{"compound": "(110)-oriented monoclinic AuAg₆Zn₂ surface", "space_group": "C2/m, #12", "system": "11.4 Å film", "method": "vdW-DF2", "work function [eV]": 4.6}
{"compound": "trigonal YPdAs", "space_group": "P31m, #157", "system": "Ge_As (next to 3 Pd and 6 Y), 1 in 9", "method": "DFT-LDA", "remark": "doubtful: it includes the strain energy of another functional's geometry", "substitution energy [eV]": 0.8}
{"compound": "tetragonal Ge₇Si₃", "space_group": "I-4m2, #119", "method": "r2SCAN meta-GGA", "lattice constant a [Å]": 3.961, "lattice constant c [Å]": 27.92}
{"compound": "monoclinic V₆C₅", "space_group": "C2/m, #12", "method": "vdW-DF-C09", "density of states within about 0.4 eV of the Fermi level [states/eV per atom]": 0.476}